When double perovskite Ca2CrMoO6 is calculated with r²SCAN+U, the stiffness coefficient c44 is 94.9 GPa, the stiffness coefficient c55 is 84.9 GPa, the stiffness coefficient c66 is 108 GPa, the stiffness coefficient c15 is 3.8 GPa, the stiffness coefficient c25 is -4.5 GPa and the stiffness coefficient c35 is 5.3 GPa.
We ran r²SCAN on Al1 Pd4 Sc2 Y1 in R-3m and found that its Y 4d projected DOS at the Fermi level (states/eV per Y atom) is 0.71, its Sc 3d projected DOS at the Fermi level (states/eV per Sc atom) is 0.83, its Pd 4d projected DOS at the Fermi level (states/eV per Pd atom) is 0.15 and its Al 3p projected DOS at the Fermi level (states/eV per Al atom) is 0.46.
When Fe2 Zn3 in I4/mmm is calculated with r²SCAN, the lightness (L*) is 78, the CIELAB a* is 4, the CIELAB b* is 4 and the CIE 1976 a,b chroma is 6.
When F15 Mn1 Na5 Zr2 in Cmcm is calculated with r²SCAN+U, the magnitude of e²qQ/h at the Zr site is 12.5 MHz and the highest-frequency Zr NQR line is 3.43 MHz.
We ran r²SCAN on Cu2 La2 Sn3 in Cmcm and found that its La 5d projected DOS at the Fermi level (states/eV per La atom) is 0.36, its La 4f projected DOS at the Fermi level (states/eV per La atom) is 0.078, its Cu 3d projected DOS at the Fermi level (states/eV per Cu atom) is 0.055, its Sn 5s projected DOS at the Fermi level (states/eV per Sn atom) is 0.016 and its Sn 5p projected DOS at the Fermi level (states/eV per Sn atom) is 0.17.
When Ag5 Sc1 Zn2 in Amm2 is calculated with r²SCAN, the lightness (L*) is 81, the CIELAB a* is 1, the CIELAB b* is 2 and the CIE 1976 a,b chroma is 2.
When Mg1 N1 Sc3 in Pm-3m is calculated with r²SCAN, the unscreened free-carrier plasma energy ħω_p is 1.17 eV, the position of the lowest plasmon resonance is 12.59 eV, the solar absorptance αs (opaque) is 54 %, the daylight transmittance of a 10 nm film is 33 % and the absorptive part ε2 of the interband dielectric function averaged from 800 to 2500 nm is 20.
When In1 O4 P1 in Pnma is calculated with r²SCAN shifted to the HSE06 gap, the direct absorption onset at α = 1 μm⁻¹ is 6.07 eV, the theoretical optical absorption onset relative to Eg is 1.20 eV, the direct absorption onset at α = 10 μm⁻¹ is 6.86 eV, the α_direct at λ = 589 nm is 0.00 per μm and the maximum theoretical PV efficiency for a 0.5-micrometer-thick absorber (direct absorption only) is 0.0 %.
We ran r²SCAN+U+rVV10 on FrMoBr6 in C2/c and found that its mean Mo spin magnetic moment including the spin polarization it induces is 1 Bohr magnetons.
When Ag1 Cl4 Li3 in Pmn21 is calculated with r²SCAN shifted to the HSE06 gap, the refractive index in the long-wavelength limit is 1.65, the optical permittivity ε_opt is 2.72, the refractive index at 589 nm is 1.67, the static electronic birefringence is 0.006, the optical anisotropy Δn (589 nm) is 0.007 and the reciprocal dispersive power is 45.
We ran r²SCAN + SOC on N1 Sb1 Se1 in P21/c and found that its electronic band gap at the r2SCAN+SOC level is 1.30 eV.
When Er4Ni13C4 in Cmmm is calculated with r²SCAN, the stiffness coefficient c11 is 296 GPa, the stiffness coefficient c12 is 143 GPa, the stiffness coefficient c13 is 105 GPa, the stiffness coefficient c22 is 277 GPa, the stiffness coefficient c23 is 116 GPa and the stiffness coefficient c33 is 291 GPa.